Computed values

Y₆Ga₂O in Fm3̄m by DFT-PBEsol → Poisson's ratio (Voigt–Reuss–Hill average) 0.268, polycrystalline longitudinal elastic wave velocity v_l 4.603 km s⁻¹, polycrystalline transverse sound velocity 2.590 km s⁻¹, Debye temperature from elastic wave velocities 302.2 K
LaHg₂Tl in Fm3̄m by DFT-PBEsol → Poisson's ratio (Voigt–Reuss–Hill average) 0.390, polycrystalline longitudinal elastic wave velocity v_l 2.575 km s⁻¹, polycrystalline transverse sound velocity 1.094 km s⁻¹, Debye temperature from elastic wave velocities 125.0 K
Ti₆Ga₂Se in Fm3̄m by DFT-PBEsol → Poisson's ratio (Voigt–Reuss–Hill average) 0.346, polycrystalline longitudinal elastic wave velocity v_l 5.529 km s⁻¹, polycrystalline transverse sound velocity 2.679 km s⁻¹, Debye temperature from elastic wave velocities 346.7 K
Rb3CoH6 in Fm-3m by hybrid DFT (HSE06) → Poisson's ratio (Voigt–Reuss–Hill average) 0.251, polycrystalline longitudinal elastic wave velocity v_l 3.592 km s⁻¹, polycrystalline transverse sound velocity 2.071 km s⁻¹, Debye temperature from elastic wave velocities 274.2 K